Calculated properties

DFT (PBE) predicts that TiPtSi (Pnma, orthorhombic) (+1.6% (001) biaxial strain) has a longest center-to-vertex distance in the Ti coordination polyhedron of 3.418 Å and an out-of-plane strain ε$_⊥$ for the (001) orientation of -1.105 %.

PBE+D3(BJ) gives In$_3$GaSe$_3$S (P3m1, trigonal) (at a pressure of 2 GPa) a CBM effective mass of 0.08 m_e.

r2SCAN meta-GGA predicts that Ca2Fe2GeO7 (P-421m) has a magnetic moment per atom of 0.0 μB/atom.

TPSS gives CaMn$_2$PAs (I4mm, tetragonal) a computed band gap of 0.0 eV.